MgV2O5 (Cmcm); r2SCAN+U+rVV10; calculated Eg 2.24 eV
CsB3H (I4/mmm); HSE; calculated Eg 1.12 eV
LiMgGaTe3 (I-42d); r2SCAN+rVV10; formation energy per atom -0.81 eV/atom
LaTiGe (P4/nmm); r²SCAN; highest magnetic moment on any atom 0.88 μ_B; magnetization 0.00 T; absolute spin polarisation at the Fermi level 0.00 %; E(lowest non-FM order) − E(FM) -19 meV per magnetic atom
Mg2SnSe2I2 (R-3m); r2SCAN+rVV10; bulk modulus K 29 GPa
ScPdSi (210) surface (Pnma); r²SCAN; vacuum work function 4.35 eV
LaBi7S12 (P2_1/m); r2SCAN+rVV10; G-modulus 21 GPa; elastic modulus (E) 54 GPa
Ruddlesden–Popper Sr3Sn2O7 (100) surface (Cmc2_1); r²SCAN; surface formation energy 0.78 J/m²
RbClO4 (P-3m1); r2SCAN+rVV10; ρ 2.57 g cm⁻³; decomposition energy ΔEd (compound minus competing phases) 89 meV/atom; E_coh per atom 2.94 eV/atom [measured: RbClO4 (Pnma): density = 3.01 g/cm³]
Rb6Na4Cu2BiSb3 (R-3m); r2SCAN+rVV10; volume per atom 32.8 Å³/atom
RbYTi2O6 (P4/mmm); r²SCAN; total magnetic moment per atom 0.00 μ_B/atom
AgBiCu15Ga8Al7Te32 (P-4); HSEsol; calculated Eg 1.39 eV